Simulation summary

With RPBE//rev-vdW-DF2, we obtain for NH2NH adsorbed on Rh(111) precovered with 1.9 (Cp) per nm² (1.57 nm² cell) (remark: the same calculation in rev-vdW-DF2 missed its lab check on clean surfaces) a formation energy (against NH3(g) and H2(g)) of 1.92 eV.
With r2SCAN with HSE06 band edges, we obtain for Ptᵢ in bixbyite Dy₂O₃ (optimal growth conditions for doping, Pt at 0 eV on a chemical-potential scale where the pure element is 0) (remark: a lower state may be missing; an unsure finite-size correction; the guest's 4f shell is frozen; not checked against measurements) a formation energy with Fermi level at valence band top (charge +4) of -3.97 eV and a formation energy with Fermi level at valence band top (charge +3) of -2.55 eV.
With PBEsol on HSE06 geometries, we obtain for Cr on Zr's site in monoclinic ZrO2 (P21/c) (charge +1, spin 1/2, about C1 symmetry, nucleus: O with 1 Cr at 2.03 Å and 3 Zr at 2.18 to 2.55 Å, 2.03 Å from the atom with the most spin) an isotropic ¹⁷O hyperfine coupling a of 1.88 MHz, an axial ¹⁷O hyperfine coupling b (A∥ = a + 2b) of -5.46 MHz, a quadrupole coupling eQVzz/h of ¹⁷O of -3.15 MHz and a net spin on the atom (in its Voronoi cell) of 0.010 electrons.
With transition-state theory on r2SCAN+rVV10, we obtain for the reaction O-SiH3* + H2O → O-SiH2(OH)* + H2 (co-reactant's ligand exchange; following O-H* + SiH3(NiPr2) → O-SiH3* + HNiPr2; the grafted Si is bonded to one O of the surface) on hydroxylated α-Al₂O₃(0001), with 15.3 bridging OH per nm² (calculated in a cell of 1.37 square nanometers) (remark: this method missed its lab check on barriers) a log10 of the rate constant of crossing the barrier in s⁻¹ (from the adsorbed state, 300 °C) of -2.2 and a log10 of the rate constant of crossing the barrier in s⁻¹ (from the adsorbed state, 400 °C) of -0.3.
With r2SCAN on HSE06 geometries, we obtain for the (B_N–Si_B) defect complex in h-BN (at the measured lattice, charge 0, spin 1/2, about Cs symmetry, nucleus: N with 3 B at 1.43 to 1.46 Å, 2.73 Å from the atom with the most spin, mean of 2 alike) (remark: in a test radical the isotropic part was over 25% off the all-electron value) an isotropic ¹⁴N hyperfine coupling a of 0.57 MHz and an axial ¹⁴N hyperfine coupling b (A∥ = a + 2b) of 0.92 MHz.
Calculations on Re diffusion by exchange with a vacancy in cubic AlRh (Pm3̄m) (substituting for Al, as a complex with a vacant Al site) with RPBE on r2SCAN geometries (remark: not checked against measurements; activation energies built on it missed their lab check) yield a migration barrier (in all three dimensions) of 3.08 eV and a top of the highest hop in which the guest moves (above the lowest guest-vacancy pair) of 3.08 eV.
With r2SCAN on r2SCAN+rVV10 geometries, we obtain for a surface N atom (bonded to 2 Si, and to Si of the adsorbate; 0.2 Å below the adsorbate-free surface's top heavy atom) beside reacted SiF4 (split into F3Si (on N and Si) and F (on Si)) on bare (0001)-oriented β-Si₃N₄ surface (surface concentration Γ = 0.67 nm⁻²) (remark: the surface is metastable, as it has a lower form; other products may be lower) a Bader charge of N (ground state) of -2.30 e and a Bader charge of N (with the core hole, counting its charge) of -1.71 e.
With ωB97M-V/SMD//B3LYP-D4, we obtain for the aqueous oxidation of the Ga-P bond of Ga(OH)2(H2O)-PH2 (a cluster model of GaP) by H2O2 (no further explicit waters, etchant at 1 mol/L, multistep oxidation) (remark: this method missed its lab check; probably too high, as this functional overestimates saddles with a long O-O bond; includes the metal's uptake of water; the metal may hold too few waters) an electronic energy of the third transition state relative to the separated reactants (P-O forms, Ga-P breaks, O-O breaks and H transfer) of 59.9 kJ/mol.
Calculations on Mn on Ga's site next to a vacancy of Ga in wurtzite GaN (P63mc) (charge +1, spin 2, about C1 symmetry, nucleus: Mn with 4 N at 1.68 to 1.86 Å, part of the defect and with the most spin) with r2SCAN on HSE06 geometries (remark: a state with opposed spins is lower; the ground state is unsure) yield a net spin on the atom (in its Voronoi cell) of 1.935 electrons.
With DFT-HSE06, we obtain for Ptᵢ in tetragonal BaO₃Ti (remark: the perfect host is probably unstable at 0 K; a lower state may be missing; this method missed its lab check on levels) a zero phonon line (electron capture at charge +3) of 2.85 eV, a relaxation energy (electron capture at charge +3) of 1.02 eV, a mean phonon energy (electron capture at charge +3) of 77 meV, a lower bound on the Huang Rhys factor (electron capture at charge +3) of 13.3, a classical barrier to nonradiative capture (electron capture at charge +3) of 0.81 eV and an emission peak if radiative (electron capture at charge +3) of 1.82 eV.
Calculations on the reaction Ir(CH2CHCHCH2)(Cp)* → Ir(CH2CHCCH2)(Cp)* + H* on Ir(211) precovered with 7.7 CO per nm² (1.82 nm² of surface per periodic cell) with rev-vdW-DF2 (remark: this method missed its lab check on clean surfaces' barriers) yield an activation barrier from the adsorbed reactant of 0.90 eV and an energy of the transition state relative to the gas-phase reactant of -1.97 eV.
Calculations on Al on Si's site next to interstitial H in ZrSiO4 (I41/amd) (charge -1, spin 1/2, about C1 symmetry, nucleus: O with 1 H at 0.98 Å, 1 Al at 1.78 Å and 2 Zr at 2.25 to 2.35 Å, 2.25 Å from the atom with the most spin) with DFT-HSE06 (remark: this charge is never the stable one) yield an isotropic ¹⁷O hyperfine coupling a of 4.35 MHz, an axial ¹⁷O hyperfine coupling b (A∥ = a + 2b) of -1.28 MHz, a quadrupole coupling eQVzz/h of ¹⁷O of -6.27 MHz, a field-gradient asymmetry η of 0.18, a net spin on the atom (in its Voronoi cell) of 0.028 electrons and a net s spin on the atom (in its PAW sphere) of -0.001 electrons.
Calculations on Ti on Mg's site next to interstitial H in MgO (Fm-3m) (charge +1, C3v symmetry, local vibrational mode: the 2nd highest of 2, 2-fold degenerate) with PBEsol at r2SCAN's lattice yield a harmonic wavenumber of 1458 cm-1.
Calculations on Hf(NH₃)I₃(ads) → HfI₃(ads) + NH₃(ads) on mixed-terminated (Hf/N) HfN(100) with harmonic transition-state theory on optB88-vdW//rev-vdW-DF2 (remark: the same calculation in rev-vdW-DF2 missed its lab check on barriers) yield a log10 of the forward rate constant in s⁻¹ (200 °C) of 6.6, a log10 of the forward rate constant in s⁻¹ (300 °C) of 7.7 and a log10 of the forward rate constant in s⁻¹ (400 °C) of 8.5.
Calculations on the (S_O–V_O) defect complex in tetragonal GeO₂ (at the lowest point of the migration energy curve) with DFT-r2SCAN (remark: a rival form or path lies close; not checked against measurements) yield a relaxation volume (charge 0) of 9.0 Å³.
With DFT-r2SCAN, we obtain for an O atom (bonded to 1 Ga and 3 Zn; 2.46 Å from the defect) at an O vacancy holding two H (charge +2; as one H on metal and a hydroxyl; the missing O was bonded to 2 Ga and 1 Zn; nearest metals Ga at 1.9 Å, Ga at 1.9 Å, Ga at 2.9 Å, Zn at 3.0 Å and Zn at 3.3 Å) in amorphous Ga-Zn oxide (Ga:Zn = 1:2) (remark: such values missed their lab check; a learned potential made the glass) a quadrupole coupling C_Q of ¹⁷O of 3.00 MHz and a field-gradient asymmetry η of 0.88.